compound, system, functional, remark, result
polar orthorhombic (Pca21) ZrO2 with Ti on 6.25% of the cation sites, "clamped to the polar phase's (001) plane at -1% biaxial strain, in its own lowest orientation, one quasi-random Zr30Ti2O64 cell", HSE06 on r²SCAN+rVV10 geometries, not checked against measurements, calculated bandgap energy (counting any defect levels) 4.71 eV
NaCl-type GaN with Sc substituting 20.8% of the cations, "0 GPa, Ga38Sc10N48 quasirandom supercell, single configuration", HSE06 on r²SCAN+rVV10 geometries, this method missed its lab check, calculated bandgap energy (counting any defect levels) 2.71 eV
wurtzite Zn0.67Mg0.33O with uncompensated vacancies on 4.17% of the O sites, "stress-free, one quasi-random Zn32Mg16O46 cell", HSE06, this method missed its lab check, calculated bandgap energy (counting any defect levels) 2.89 eV
5-layer stack of BN in Ab Bc Ab Bc Cb stacking, "site letters run upward through the stack, cations lowercase and anions uppercase", HSE06 on r²SCAN+rVV10 geometries, not checked against measurements, calculated bandgap energy 5.54 eV
the 180° domain wall on (010) in polar orthorhombic (Pca21) ZrO2, "with the tetragonal pattern kept and the polar layers in register, strained across the polar axis by 0% along a and -1.5% along b", HSE06 on r²SCAN+rVV10 geometries, not checked against measurements, "calculated bandgap energy (of a single domain, on the supercell's k-mesh) 5.50 eV; calculated bandgap energy (with the walls, on the supercell's k-mesh) 5.43 eV; ΔE_v (relative to single domain) 0.09 eV; conduction-band edge shift relative to a single domain 0.02 eV"
In/Ta co-doped orthorhombic Pbcn HfO2 with 3.12% In and 3.12% Ta on the cation sites, "0 GPa, Hf30InTaO64 quasirandom supercell, single configuration", r²SCAN+rVV10, not checked against measurements, calculated bandgap energy (counting any defect levels) 4.82 eV
wurtzite-structure Al0.67Sc0.33N with 16.7% of its cation sites occupied by Ga, "(0001) thin film under -3% biaxial strain, one quasirandom Al24Sc16Ga8N48 supercell", HSE06 on r²SCAN+rVV10 geometries, this method missed its lab check, calculated bandgap energy (counting any defect levels) 4.79 eV
3-monolayer-thick MoSe2 film stacked AbA/BcB/CbC from bottom to top, "site letters run upward through the stack, cations lowercase and anions uppercase", HSE06 on r²SCAN+rVV10 geometries, not checked against measurements, calculated bandgap energy 1.62 eV
monoclinic (P21/c) ZrO2 with Mn on 6.25% of the cation sites and compensating vacancies on 3.12% of the O sites, "stress-free, one quasi-random Zr30Mn2O62 cell", HSE06 on r²SCAN+rVV10 geometries, not checked against measurements, calculated bandgap energy (counting any defect levels) 3.74 eV
"Sc,Mo-codoped polar orthorhombic ZrO2 (Pca2₁) with 6.25% Sc and 3.12% Mo on the cation sites", "0 GPa, Zr29Sc2MoO64 quasirandom supercell, single configuration", r²SCAN, not checked against measurements, calculated bandgap energy (counting any defect levels) 2.27 eV
La/Ta co-doped tetragonal HfO2 (P42/nmc) with 6.25% La and 6.25% Ta on the cation sites, "0 GPa, Hf28La2Ta2O64 quasirandom supercell, single configuration", HSE06, "not checked against measurements; the tetragonal cell is distorted, and is tetragonal only on average", calculated bandgap energy (counting any defect levels) 5.54 eV
Ge-doped monoclinic Hf0.25Zr0.75O2 (P21/c) with 3.12% of cation sites substituted, "0 GPa, Zr24Hf7GeO64 quasirandom supercell, single configuration", r²SCAN, not checked against measurements, calculated bandgap energy (counting any defect levels) 4.15 eV
wurtzite AlN with Zn on 8.33% of the cation sites and V on 4.17% of the cation sites, "stress-free, one quasi-random Al42Zn4V2N48 cell, uniform polarization reversal through the layered hexagonal structure", HSE06 on r²SCAN+rVV10 geometries, -, calculated bandgap energy (at the transition state) 1.52 eV
bilayer of PtSSe (S-Pt-Se from the bottom) on H-MoTe2 in AbA BaC stacking, "stacking listed bottom to top, anions in uppercase, layers strained to a common in-plane lattice constant", HSE06 on r²SCAN+rVV10 geometries, not checked against measurements, calculated bandgap energy 0.79 eV
rock-salt MgO with 1 Be for Mg in 16 formula units, "(001) film clamped to the lattice of VN, space group Cm", GGA-PBEsol, not checked against measurements, calculated bandgap energy 4.89 eV
wurtzite-structure Al0.83Sc0.17N with 8.33% of its cation sites occupied by Y, "0 GPa, Al36Sc8Y4N48 quasirandom supercell, single configuration", LDA, the same calculation in HSE06 missed its lab check, calculated bandgap energy (counting any defect levels) 3.35 eV